Calculated properties

[r2SCAN+rVV10] Al2 Cu5 (R-3m, #166), (10-11) face, 11.5 Å thin film (remark: doubtful: it includes the strain energy of another functional's geometry): E_surf = 1.48 J/m2
[vdW-DF2] Mo1 Si1 Ti1 (Pnma, #62), (001) face, 4.0 Å thin film: electron work function = 4.32 eV
[r2SCAN] Nb1 Si2 (P3112, #151), neutral Nb_Si defect, 27-atom supercell: average outward relaxation of the first-neighbor shell around the defect = 0.019 Å, maximum atomic displacement in the host lattice = 0.104 Å
[rSCAN] Al1 As3 Ga2 (C2, #5), (100) face, 18.0 Å thin film: E_vac − E_CBM = 4.11 eV
[PET-MAD-S 1.6 (machine-learned potential)] Cu1 Nb6 Pb1 (Pm-3, #200): energy relative to the composition-weighted average of Nb3Cu and Nb3Pb in their Pm-3n forms = 48.01 meV/atom
[HSE03] Mn2Fe4CoNi2Pd3 (Pmm2) (remark: doubtful: it includes the strain energy of another functional's geometry): energy relative to the composition-weighted average of Mn2Fe4CoNi5 and Mn2Fe4CoPd5 in their Pmm2 forms = -64.91 meV/atom
[HSE06] zinc blende SiGe (F-43m, #216), Na_Si defect, substituted fraction x = 1/27 (remark: doubtful: it includes the strain energy of another functional's geometry): substitutional energy = 3.19 eV
[PET-OMat-S+D3(BJ) (machine-learned potential)] Cu2 Mg1 S4 Si1 (Pmn21, #31), Sb_Si defect, substituted fraction x = 1/4: substitutional energy = 2.57 eV
[r2SCAN+rVV10] B2 La1 N1 Rh2 (I4/mmm, #139), (100) face, 5.8 Å thin film: density of states within about 0.2 eV of the Fermi energy = 0.304 states/eV per atom
[r2SCAN] Ti4BiN2S (P-6m2), neutral Ti vacancy (site 2 of 2), 32-atom cell: density of states within about 0.4 eV of the Fermi energy = 0.519 states/eV per atom
[r2SCAN] ZrNbSi (Pnma), (010) surface, 7.2 Å film: E_surf = 2.44 J/m2
[r2SCAN] Ge1 Si1 Sn3 (Imm2, #44): mean separation ⟨d⟩ between germanium and its 4 closest neighbors = 2.602 Å
[PBEsol] Ca1 F1 H1 O1 (Pmn21, #31), (100) face, 10.6 Å thin film: E_vac − E_CBM = 1.48 eV
[PBEsol+D3] Zn5S4Te (I-4): computed energy gap = 1.88 eV
[r2SCAN+SOC] YAu4Sn (P4/mmm), (101) surface, 13.5 Å film: density of states within about 0.2 eV of the Fermi energy = 0.373 states/eV per atom
[PBEsol] CsK2ScP2O8 (P-3m1), Ca substituting for K, 1 in 4: substitutional energy = 1.13 eV
[PBEsol] F2 O3 Sr2 Ti1 (P4/nmm, #129): Debye temperature ΘD from the average sound velocity = 416.0 K
[HSE06] In1 N1 Ti3 (R-3m, #166), W_Ti defect, substituted fraction x = 1/21: computed energy separation between the highest filled and lowest empty states = 0.000 eV
[B3PW91] thortveitite-type In2Ge2O7 (C2/m): computed largest energy gap near the Fermi level = 4.132 eV, computed energy separation between the highest filled and lowest empty states = 4.132 eV [experimental value: band gap 4.43 eV]
[LDA] Cu1 Mg1 Pd2 (Fm-3m, #225), (110) face, 10.7 Å thin film: computed energy gap = 0.00 eV
[PBEsol] Al1 B2 Ga1 N4 (P3m1, #156), Pb_Ga defect (site 2 of 2), with 12.5% lead: computed largest energy gap near the Fermi level = 0.845 eV, computed energy separation between the highest filled and lowest empty states = 0.036 eV
[HSE06] Ca1 O8 Ti2 W1 (C2/m, #12): mean atomic volume = 12.3 Å³ per atom
[r2SCAN+SOC] Ge1 Rh1 Sc1 (Pnma, #62), Hf_Sc defect, substituted fraction x = 1/8: substitutional energy = 0.42 eV
[r2SCAN] W2Mo4C5Si (P3m1), Sn substituting for Si, 1 in 4: cell parameter a = 2.928 Å, c-axis length = 18.14 Å, ⟨d⟩ from the doped site to its 6 NNs = 2.688 Å, volume change per atom = 1.355 %